D03 Fe3Si / PET-OMat-S (machine-learned potential) / wavenumber of the lowest-lying optical phonon at the Brillouin zone centre (negative if imaginary) 250.5 cm-1